{"formula": "an extra N atom in amorphous MoN", "case": "mean over cells, at the most stable site", "xc": "r2SCAN", "remark": "a most stable site has a host atom moved to another place, and a lower one may have been missed; a learned potential made the glass", "distance from N to the nearest host atom [Å]": 1.98, "coordination number of N": 4}
{"formula": "excess nitrogen atom in a-Ti37Al27C36", "case": "mean over cells, at the highest saddle of the easiest endless path", "xc": "r2SCAN", "remark": "a learned potential made the glass", "distance from N to the nearest host atom [Å]": 1.82, "coordination number of N": 3.7}
{"formula": "excess nitrogen atom in a-Ru50Ta50", "case": "mean over cells, at the highest saddle of the easiest endless path", "xc": "r2SCAN", "remark": "a learned potential made the glass", "distance from N to the nearest host atom [Å]": 2.00, "coordination number of N": 4.7}
{"formula": "excess nitrogen atom in a-WSi2", "case": "mean over cells, at the highest saddle of the easiest endless path", "xc": "r2SCAN", "remark": "a learned potential made the glass", "distance from N to the nearest host atom [Å]": 1.78, "coordination number of N": 3.7}